We ran PET-OMat-S (machine-learned potential) on a neutral Zr-site vacancy (17-fold site) in Zr5Sn3N in P63/mcm, no. 193 (36-atom cell, from the pure elements) and found that its formation energy E_f is 2.71 eV.

When a neutral W-site vacancy (site 1 of 3) in W3VS4Se4 in Cm, no. 8 (24-atom cell, from the pure elements) is calculated with HSE06+D3(BJ) (remark: doubtful: it includes the strain energy of another functional's geometry), the formation energy E_f is 6.02 eV.

We ran BEEF-vdW on a neutral Ca interstitial in Ca2Au3InGa4 in P-4m2 (30-atom cell, from the pure elements) (remark: doubtful: it includes the strain energy of another functional's geometry) and found that its formation energy E_f is 1.59 eV.

We ran GGA-PBEsol on neutral interstitial Ti in ordered Sc7Hf0.5Ti0.5 in Amm2, no. 38 (32-atom cell, from the pure elements) and found that its formation energy E_f is 1.11 eV.

We ran r²SCAN on a neutral Ti-site vacancy in Ti2Ni9Zn in P4/mmm, no. 123 (48-atom cell, from the pure elements) (remark: doubtful: it includes the strain energy of another functional's geometry) and found that its formation energy E_f is 3.50 eV.

We ran PET-OMAD-S (machine-learned potential) on a neutral N-site vacancy (site 6 of 6) in Zr2Ti3NbN6 in Pmm2, no. 25 (48-atom cell, from the pure elements) and found that its formation energy E_f is 2.25 eV.

When a neutral Ni-site vacancy in Sr3NiAg in P-1, no. 2 (30-atom cell, from the pure elements) is calculated with r²SCAN, the formation energy E_f is 0.45 eV.

When a neutral Hf vacancy (site 2 of 4) in Hf4SSe6Te in P3m1 (36-atom cell, from the pure elements) is calculated with HSE06+D3(BJ) (remark: doubtful: it includes the strain energy of another functional's geometry), the formation energy E_f is 9.01 eV.

We ran MACE-MPA-0 (machine-learned potential) on a neutral Al-site vacancy in Cr6AlP in Pm-3, no. 200 (32-atom cell, from the pure elements) and found that its formation energy E_f is 2.88 eV.

When neutral Fe on the Mn site in HfZrMnFe in F-43m, no. 216 (32-atom cell, from the pure elements) is calculated with r²SCAN (remark: doubtful: it includes the strain energy of another functional's geometry), the formation energy E_f is -0.42 eV.

When a neutral Ag-site vacancy (site 1 of 2) in BaAg2GeSeTe3 in P1, no. 1 (32-atom cell, from the pure elements) is calculated with DFT-LDA (remark: doubtful: it includes the strain energy of another functional's geometry), the formation energy E_f is 0.53 eV.

When a neutral Sn-site vacancy in Sr2SnGe2 in P4/mbm, no. 127 (30-atom cell, from the pure elements) is calculated with SevenNet-l3i5 (machine-learned potential) (remark: doubtful: the cell's symmetry or starting geometry may have kept it from a lower structure), the formation energy E_f is 1.01 eV.

We ran r2SCAN+SOC on a neutral In-on-Al antisite (site 3 of 3) in InGaAl3Sb5 in Imm2 (50-atom cell, from the pure elements) (remark: doubtful: it includes the strain energy of another functional's geometry) and found that its formation energy E_f is 0.08 eV.

We ran HSE on neutral Al on the Y site in YCu3Al2 in Cmcm, no. 63 (24-atom cell, from the pure elements) (remark: doubtful: it includes the strain energy of another functional's geometry) and found that its formation energy E_f is 1.85 eV.

When a neutral O-site vacancy (site 3 of 4) in Na4CoO4 in P-1, no. 2 (36-atom cell, from the pure elements) is calculated with r²SCAN (remark: not the ground state), the formation energy E_f is 3.09 eV.

When a neutral O-site vacancy (site 1 of 2) in HCrO2 in Cc, no. 9 (32-atom cell, from the pure elements) is calculated with r2SCAN+rVV10, the formation energy E_f is 4.61 eV.

We ran r²SCAN on neutral Cl on the As site in Ca3AsClBr2 in P4/mmm, no. 123 (28-atom cell, from the pure elements) and found that its formation energy E_f is 1.35 eV.

When a neutral Ge vacancy in Ti5GeSi2 in Ama2 (32-atom cell, from the pure elements) is calculated with HSE (remark: doubtful: it includes the strain energy of another functional's geometry), the formation energy E_f is 4.31 eV.

We ran HSE on a neutral S interstitial in NiNb2S6 in C2/m (27-atom cell, from the pure elements) (remark: doubtful: it includes the strain energy of another functional's geometry) and found that its formation energy E_f is 1.38 eV.

We ran SevenNet-0 (machine-learned potential) on a neutral In-on-Mg antisite (9-fold site) in SrMg5In2 in Immm (24-atom cell, from the pure elements) and found that its formation energy E_f is -0.17 eV.

We ran r2SCAN+SOC on a neutral H interstitial in Hf2V2C3N in Pmmm (32-atom cell, from the pure elements) and found that its formation energy E_f is 1.28 eV.

We ran HSE on a neutral Si-site vacancy (site 6 of 7) in ordered Sn0.5Si3.5C in Cm, no. 8 (30-atom cell, from the pure elements) (remark: doubtful: it includes the strain energy of another functional's geometry) and found that its formation energy E_f is 2.90 eV.

When a neutral Al-on-Ag antisite in BaAgAlGe2 in I-4m2 (25-atom cell, from the pure elements) is calculated with SCAN (remark: doubtful: it includes the strain energy of another functional's geometry), the formation energy E_f is 0.19 eV.

We ran r2SCAN+rVV10 on a neutral Ni-site vacancy in NbNiSi in Imma, no. 74 (36-atom cell, from the pure elements) and found that its formation energy E_f is 2.34 eV.